First-principles data

monoclinic zirconium oxide, Sr at the Zr position adjacent to Cl at the O position (Sr<sub>Zr</sub>–Cl<sub>O</sub>), charge +3, at a 3-fold site of O, C1 symmetry, atom: the defect's Cl, with 4 O, 3 Zr and 1 Sr as neighbours / r2SCAN meta-GGA / largest principal self-force constant with all other atoms frozen 27.7 eV/Å² / second-largest eigenvalue of the single-atom Hessian (all other atoms frozen) 19.4 eV/Å² / smallest eigenvalue of the on-site force-constant matrix with all other atoms held fixed 16.4 eV/Å²
H<sub>2</sub>O* + I* -> HI* + OH* step on the Si-terminated Mo<sub>5</sub>Si<sub>3</sub>(110) slab / r²SCAN+rVV10//rev-vdW-DF2 (remark: not checked against measurements) / Δ<sub>r</sub>E for separately adsorbed species 0.95 eV
hexagonal molybdenum phosphide [P-6m2], freestanding NW (wire axis ∥ [10-10], D = 1.66 nm), 84-atom Mo<sub>42</sub>P<sub>42</sub> repeat unit / PBEsol on rescaled r²SCAN geometries (remark: functionals differ widely on its moments) / DOS at E<sub>F</sub> 0.809 states/(eV atom)
hydroxylated monoclinic HfO2(-111), with 2.3 terminal OH, 2.3 bridging OH and 2.3 H2O per nm², reaction O-H* + Hf(NEtMe)4 → O-Hf(NEtMe)3* + HNEtMe (first ligand exchange), 1.31 nm² cell / RPBE//r²SCAN+rVV10 (remark: not checked against measurements) / final-state energy with the by-product desorbed, referenced to the isolated reactants (best site found) 0.35 eV / reaction energy ΔE<sub>r</sub> before product desorption, referenced to the separated reactants 1.05 eV
TiO<sub>2</sub>(001) (anatase, hydroxylated, terminal OH at 4.7 nm⁻²), surface Ti atom (bonded to 5 O, and to O of the adsorbate; 1.6 Å below the adsorbate-free surface's top heavy atom) beside the adsorbed product of the step OH* + HCOOH → O2CH* + H2O, θ = 0.78 nm⁻² / r²SCAN ΔSCF on r²SCAN+rVV10 geometries (remark: the real surface's full reconstruction is left out; the product may have lower forms; less sure for a transition metal in a compound) / Ti 2p3/2 chemical shift referenced to the substrate's own Ti 2p3/2 line 0.13 eV / initial-state contribution to the substrate-referenced titanium 2p3/2 binding-energy shift 0.03 eV / Ti 2p3/2 final-state shift vs. the substrate line 0.10 eV
aluminum nitride, H interstitial adjacent to a N vacancy (H<sub>i</sub>–V<sub>N</sub>), charge -2, Cs symmetry, local vibrational mode: the highest of 3 / r2SCAN meta-GGA / mode kinetic energy fraction on the defect H 0.98 / inclination to the c axis of the motion of the hydrogen atom in the defect 90 deg
aqueous [Ga(C<sub>7</sub>H<sub>4</sub>O<sub>3</sub>)(H<sub>2</sub>O)<sub>4</sub>]⁺ ion, octahedral, singlet, ligand bound by 1 carboxyl O and 1 phenolic O; ligand, in any protonation state: salicylate / ωB97M-V/SMD//B3LYP-D4 with no outer waters / Wiberg bond index between Ga and the ligand's phenolic O 0.54 / Ga–O(carboxyl) Wiberg bond index 0.50 / minimum gallium–water Wiberg bond index 0.35 / WBI_max(Ga–OH₂) 0.37
hydroxylated bixbyite Y2O3(111), with 3.1 bridging OH per nm², In atom (in C2H6In; bonded to 2 C, and to 2 O of the surface) of the adsorbed product of the step O-H* + InMe3 → O-InMe2* + CH4, coverage 0.52 per nm² / HSE06 ΔSCF on r²SCAN+rVV10 geometries (remark: not checked against measurements; the product may have lower forms) / BE(In 3d5/2) − BE(In 3d5/2, In bonded to 3 C in gaseous InMe3) -2.08 eV
elementary step H<sub>2</sub>O* → OH* + H* on C<sub>6</sub>H<sub>6</sub>-covered Mo(110) with 1.7 preadsorbed C<sub>6</sub>H<sub>6</sub> per nm², 1.75 nm² of surface per periodic cell / r²SCAN+rVV10//rev-vdW-DF2 (remark: the same calculation in rev-vdW-DF2 missed its lab check on clean surfaces' barriers; the clean surface's cell may differ in width) / transition-state destabilisation relative to the clean surface, both energies referenced to the gas (positive = less stable) 0.09 eV
amorphous gallium zinc oxide (1:5 Ga:Zn) with one O replaced by N, site: O, original coordination: 4 Zn (1.85, 1.94, 2.02, 2.44 Å) / DD-PBE0 (remark: a learned potential made the glass; not checked against measurements, and a related check on crystals missed; a single hole may be bound too weakly; one site in one model; includes a lasting rearrangement of the glass) / effective Hubbard correlation energy U of the defect -0.17 eV
O<sub>3</sub> adsorbed on germanium (100)-(2×1) with one SH and one H on every dimer, the SH groups lined up on the same side of the row, coverage 0.78 per nm², reacted: split into O2 (on Ge) and O (on Ge), 1 O-O bond opened / ωB97M-V//r²SCAN+rVV10 (remark: not checked against measurements; other products may be lower) / reactive adsorption energy from the gas (negative if exothermic) -6.31 eV
orthorhombic palladium monosilicide [Pnma], added Si atom, Pd-site kick-out, with the displaced Pd kept in the cell / LAK + defect scattering theory (remark: not checked against measurements; less reliable, as a host atom has left its site) / Δρ<sub>0</sub>,avg/c in the dilute limit 38.9 μΩ cm per at.%
theta-tantalum mononitride [P-6m2], vacancy-mediated vanadium diffusion on the Ta sublattice, path: the lowest for long-range travel within one plane / DFT (PBEsol) (remark: not checked against measurements) / lowest eigenvalue of the saddle-point elastic dipole tensor relative to the orientation-averaged ground state (positive for lattice expansion) -1.3 eV / intermediate principal component of the activation elastic dipole, saddle point minus orientation-averaged ground state (positive if it expands the crystal) 3.5 eV / maximum eigenvalue of the elastic dipole difference P<sub>saddle</sub> − ⟨P<sub>gs</sub>⟩, with ⟨ ⟩ the average over orientations (positive = expansive) 17.5 eV
α-cristobalite SiO<sub>2</sub>(101) with 2.4 –OSiMe3 and 2.4 OH per square nanometre, reaction O-H* + ZnEt2 → O-ZnEt* + C2H6 (first ligand exchange), calculated in a cell of 1.63 square nanometers / transition-state theory on HSE06-D3(BJ)//r²SCAN+rVV10 (remark: r2SCAN+rVV10 missed its lab check on barriers) / log_10 k(300 °C) for barrier crossing by the adsorbed reactant (k in s⁻¹) 4.9 / log_10 k(400 °C) for barrier crossing by the adsorbed reactant (k in s⁻¹) 5.9
La dopant on the Hf site at the 180° (010) domain wall in orthorhombic Pca2_1 HfO<sub>2</sub>, tetragonal pattern conserved, polar layers in registry, ε<sub>biax</sub> = -2% perpendicular to the polar axis, q = -1, defect at (0, 0, 0) in fractional coordinates of the non-polar parent cell, 52 Å² of wall per defect / HSE06 on r²SCAN+rVV10 geometries (remark: not checked against measurements; the wall slides freely from some places; uncorrected for its images' field, which can attract the wall) / defect-to-DW binding energy (positive means attraction) 0.347 eV
reaction Co(acac)3* → Co(CH3C(O)CC(CH3)O)(acac)2* + H* on Co/Si-terminated CoSi2(110), acac: acetylacetonate / rev-vdW-DF2 (remark: this method missed its lab check) / intrinsic activation energy of the surface step, from the adsorbed reactant 0.71 eV / saddle-point energy with respect to the gaseous reactant -1.24 eV